Within rev-vdW-DF2, trigonal H2Ca2O3 [#164] (under uniaxial strain of +0.8% in the [11-20] direction) is found to have a median energy of the optical transitions of 9.452 eV, an energy relative to the unstrained cell of 0.186 meV/atom and a uniaxial stress, positive in tension of 0.885 GPa.